Computed values

## vitreous GeS$_{2}$, reaction Ge-S + HCl → Ge-Cl + H-S of one molecule with one Ge-S bond, single reaction site picked for a low TS: breaking bond 2.35 Å, first shell of attacked Ge 2 S, first shell of leaving S 2 Ge, angle at leaving atom 83°
PBE0-D3(BJ) on r2SCAN+rVV10 geometries results
remark: not checked against measurements; a learned potential made the glass
energy of the pre-reaction complex relative to the gas-phase molecule and the bare glass: -0.20 eV

## SiH$_{2}$_ads → SiH_ads + H_ads on silicon-terminated tetragonal MoSi$_{2}$(112)
harmonic transition-state theory on optB88-vdW//rev-vdW-DF2 results
remark: the same calculation in rev-vdW-DF2 missed its lab check on barriers; the surface itself rearranges
log10(k$_{rev}$/s⁻¹) at 300 °C, per site at unit coverages: 6.5

## AlH(CH3)2 adsorbed on Al/Ni-terminated NiAl(110) precovered with 2.4 (Cp) per nm², 1.64 nm² cell
optB88-vdW//rev-vdW-DF2 results
remark: the same calculation in rev-vdW-DF2 missed its lab check on clean surfaces; the layer rearranges into a higher form than its reference, and a lower one may exist; the search may have missed a lower arrangement of the layer; the clean surface's cell may differ in width
ΔΔE_ads vs. clean surface (positive = weaker binding): -0.01 eV

## reaction 4 Al(CH3CH(CH2)CH3)3(g) + ZrCpCl3(g) → ZrAl3(s) + AlCl3(g) + 8/3 CH3CH(CH3)CH3(g) + 28/3 CH3C(CH2)CH3(g) + 5/3 CH3CCH(g) + 5/2 H2(g)
rev-vdW-DF2 results
remark: this method missed its lab check, putting depositions too far uphill
electronic reaction energy ΔE$_{r}$: 7.25 eV
free energy change of the reaction at 200 °C, 1 bar of each gas: -2.65 eV
free energy change of the reaction at 300 °C, 1 bar of each gas: -4.47 eV
free energy change of the reaction at 400 °C, 1 bar of each gas: -6.29 eV

## Al(CH$_{3}$)$_{2}$Cl(ads) → Al(CH$_{3}$)$_{2}$(ads) + Cl(ads) on Al$_{3}$Ta(110) (Al termination, C precoverage 8.6 nm⁻²), supercell area of 1.4 nm²
RPBE//rev-vdW-DF2 results
remark: the surface itself rearranges; an adsorbed state may be short-lived; it may split as it lands; the layer has a lower arrangement that the search missed; may include a further rebuilding of the surface; further bonds break past the saddle
E$_{a}$ from the adsorbed reactant: 0.50 eV

## gas-phase ion-pair formation e⁻ + Hdmamp → CH3C(CH2)(CH3)OH⁻ + NMe2⁺ (rearranged) + e⁻, parent molecule: 1-dimethylamino-2-methyl-2-propanol
PBE0-D3(BJ)//ωB97X-D3(BJ) results
remark: not checked against measurements
reaction threshold energy from thermochemistry at 0 K: 8.60 eV

## amorphous 2:1:2 indium-gallium-zinc oxide, Zn atom (neighbours O at 1.95, 1.95, 2.01 and 2.08 Å; nearest metal Zn at 3.18 Å; 2.48 Å from the defect) at interstitial H (charge +1; as a hydroxyl; nearest metals Zn at 2.5 Å, Zn at 2.5 Å, Ga at 2.5 Å, In at 2.7 Å and In at 3.2 Å)
r2SCAN results
remark: such values missed their lab check; a learned potential made the glass
nuclear quadrupole coupling constant C_Q of ⁶⁷Zn: -22.2 MHz
EFG asymmetry parameter η: 0.42

## unsaturated bond on a Si atom bonded to three O atoms, close to the interface of SiO$_{2}$ on Si(110), 4.3 Å into the amorphous SiO2 from interface 2, total charge 0, reaction: Si• + NH3 → Si-NH2 + H
r2SCAN results
remark: one path at one site in one model; the bonds that change differ from those named; not checked against measurements
saddle-point energy relative to the neutral dangling bond and NH$_{3}$ at infinite separation: 0.10 eV
ΔE$_{FS}$ vs. DB⁰ + NH$_{3}$(g): -0.16 eV

## CuAu-I ordered In$_{0.5}$Ga$_{0.5}$As (space group P$\bar{4}$m2, No. 115), Mo-on-Ga substitution, ordered alloy, lowest-energy configuration for each charge state
DD-r2SCAN results
remark: not checked against measurements
relaxation volume ΔV$_{rel}$ of the +1 charge state, Fermi energy at the valence band edge: 4.9 Å^3
relaxation volume for q = +1, E$_{F}$ at the CBM: 20.9 Å^3
slope of defect formation energy vs. (001) biaxial tensile strain, charge state +1, Fermi level at VBM: -63 meV/%
strain derivative of the defect formation energy, dE_f/dε, for uniaxial tensile stress along [100] (tetragonal cell axes), q = +1, E$_{F}$ at the VBM: -31 meV/%

## amorphous SiO$_{2}$ surface with 4.1 OH groups per nm², band of the symmetric C-H stretch of CH3 bonded to O (the lower in wavenumber of 2 such; one mode per cell) at the reacting site after the step O-H* + O-Hf(OMe)3* → (O)2Hf(OMe)2* + MeOH (earlier: Hf(OMe)4 monomer binds at O-H and loses OMe as MeOH), 1.5 nm² surface cell
PBEsol results
remark: not checked against measurements; one small patch, and a learned potential made the glass; the product may have lower forms
IR band intensity per simulation cell (electric field along the surface normal): 7.1 km/mol

## amorphous In-Ga oxide (In:Ga = 1:5), In atom (bonded to 6 O; 3.95 Å from the defect) at an O vacancy (charge +2; the missing O was bonded to 3 Ga; nearest metals Ga at 1.6 Å, Ga at 2.0 Å, Ga at 2.1 Å, In at 2.9 Å and Ga at 3.6 Å)
HSE06 on r2SCAN geometries results
remark: such values missed their lab check, which had only other elements; a learned potential made the glass
¹¹⁵In quadrupolar coupling constant C_Q: 217 MHz

## WC (space group P-6m2), Br trapped at a vacancy of C, Br next to 6 W and 8 C, including the vacancy's formation, Br taken from Br2 gas, removed C referred to the pure element
RPBE on rescaled r2SCAN geometries results
remark: not checked against measurements
heat of solution without zero-point correction: 6.20 eV
solution energy with zero-point vibrational energy (ZPVE) evaluated at the r2SCAN level: 6.25 eV

## amorphous 1:1:4 indium-gallium-zinc oxide, Zn atom (bonded to 4 O; to 5 O without the defect; 2.46 Å from the defect) at an O vacancy holding one H (charge +1; as H on metal; the missing O was bonded to 2 Ga and 2 Zn; nearest metals Ga at 1.8 Å, Ga at 1.9 Å, Zn at 2.5 Å, Zn at 2.7 Å and Zn at 3.3 Å)
LAK on r2SCAN geometries results
remark: such values missed their lab check; a learned potential made the glass; includes a lasting rearrangement of the glass
nuclear quadrupole coupling constant C_Q of ⁶⁷Zn: -13.3 MHz

## amorphous In-Ga-Zn oxide (In:Ga:Zn = 3:1:1), O atom (bonded to 3 In; 3.30 Å from the defect) at an O vacancy (charge 0; the missing O was bonded to 1 In and 2 Ga; nearest metals In at 1.4 Å, Ga at 1.8 Å, Ga at 2.3 Å, In at 3.5 Å and In at 3.5 Å)
r2SCAN results
remark: not checked against measurements; a learned potential made the glass; it may ionize in a larger cell; with the core hole its sign may differ
initial-state contribution to the O 1s binding energy shift from the average over O atoms in the defect-free film: -0.30 eV
change in the atom's initial-state O 1s binding energy on introducing the defect: -0.10 eV

## bilayer of BiTeCl (Te-Bi-Cl from the bottom) with its upper layer shifted 5/12 of the cell's long diagonal from AbC CaB stacking, site labels read bottom to top with capitals for anions, AbC AbC stacking at 1/3
r2SCAN+rVV10 results
remark: not checked against measurements
relative stacking energy (AbC AbC taken as zero): 12.30 meV per unit cell
interlayer distance between facing atomic planes: 3.145 Å
change in electrostatic potential from the bottom vacuum to the top vacuum: -1931.8 mV

## 4H-silicon carbide, defect pair of a P-on-Si substitution and a vanadium-on-Si substitution, 4H polytype, charge +1, spin 1/2, on the quasi-cubic site of Si and the quasi-cubic site of Si, about C1 symmetry, nucleus: V with 4 C at 1.95 to 2.00 Å, part of the defect and with the most spin
HSE06 results
remark: transition-metal guests' couplings missed their lab check; the orbital term is left out, and may be large
principal ⁵¹V hyperfine coupling constant of smallest magnitude: -54.3 MHz
intermediate-magnitude principal value of the ⁵¹V hyperfine tensor: 96.1 MHz
largest-magnitude principal value of the ⁵¹V hyperfine tensor: -225 MHz
core-electron contribution to the ⁵¹V Fermi contact coupling: -251 MHz